First-principles data

r2SCAN+U predicts that Ti₂CaO₄ (Pnma) has a largest atomic moment of 0.66 μB, a magnetisation of 0.00 T and a lead of parallel spins over the best other order of -51 meV per magnetic atom.
r2SCAN+U+rVV10 gives Fe₂O(SO₄)₂·8H₂O (P-1) a largest atomic moment of 3.72 μB, a magnetisation of 0.00 T and a lead of parallel spins over the best other order of -185 meV per magnetic atom.
r2SCAN+U predicts that MgCu₃Si₄O₁₂ (Pmma) has a largest atomic moment of 0.74 μB, a magnetisation of 0.00 T and a lead of parallel spins over the best other order of -2.6 meV per magnetic atom.
DFT (r2SCAN) gives NbHf₂Co₂N₅ (P1) a largest atomic moment of 1.91 μB, a magnetisation of 0.00 T and a lead of parallel spins over the best other order of -34 meV per magnetic atom.
DFT (r2SCAN) gives Mn₄Ge (I4/m) a largest atomic moment of 3.56 μB, a magnetisation of 0.00 T, a size of the spin polarisation at Fermi level of 0.00 % and a lead of parallel spins over the best other order of -187.8 meV per magnetic atom.
r2SCAN+U predicts that MoFe₂O₆ (Pbcn) has a largest atomic moment of 3.79 μB, a magnetisation of 0.00 T and a lead of parallel spins over the best other order of -218 meV per magnetic atom.
DFT (r2SCAN) gives TiNiSi (P-62m) (remark: the magnetic order is undecided) a largest atomic moment of 0.07 μB, a magnetisation of 0.05 T, a size of the spin polarisation at Fermi level of 19 % and a lead of parallel spins over the best other order of 1 meV per magnetic atom.
DFT (r2SCAN) gives Fe₂MnS₄ (Pmn2₁) a largest atomic moment of 4.06 μB, a magnetisation of 0.00 T and a lead of parallel spins over the best other order of -459.1 meV per magnetic atom.
DFT (r2SCAN) predicts that NaBe2Ni7ScAl12O36 (P-6) (remark: the magnetic order is undecided) has a largest atomic moment of 1.99 μB, a magnetisation of 0.09 T and a lead of parallel spins over the best other order of 0.0 meV per magnetic atom.
DFT (r2SCAN) predicts that CoZn (P4/nmm) has a largest atomic moment of 1.88 μB, a magnetisation of 0.84 T, a size of the spin polarisation at Fermi level of 56 % and a lead of parallel spins over the best other order of 19 meV per magnetic atom.
r2SCAN+rVV10 predicts that VGa₂CoTe₆ (C2/m) has a largest atomic moment of 2.39 μB, a magnetisation of 0.00 T, a size of the spin polarisation at Fermi level of 0.00 % and a lead of parallel spins over the best other order of -8.6 meV per magnetic atom.
DFT (r2SCAN) predicts that Cu₅O₄F (P1) has a largest atomic moment of 0.62 μB, a magnetisation of 0.00 T and a lead of parallel spins over the best other order of -44 meV per magnetic atom.
DFT (r2SCAN) predicts that AlMo3O6 (R32) has a largest atomic moment of 1.34 μB and a magnetisation of 0.00 T.
DFT (r2SCAN) gives CoKCsH₃ (P3m1) a largest atomic moment of 1.72 μB, a magnetisation of 0.08 T and a size of the spin polarisation at Fermi level of 16 %.
r2SCAN+rVV10 predicts that PtNiZn₂S₄ (P4₂nm) (remark: the magnetic order is undecided) has a largest atomic moment of 1.33 μB, a magnetisation of 0.00 T, a size of the spin polarisation at Fermi level of 0.00 % and a lead of parallel spins over the best other order of -1.6 meV per magnetic atom.
r2SCAN+rVV10 gives MnSc2HfSe6 (P-31c) a largest atomic moment of 4.34 μB, a magnetisation of 0.00 T and a lead of parallel spins over the best other order of -20 meV per magnetic atom.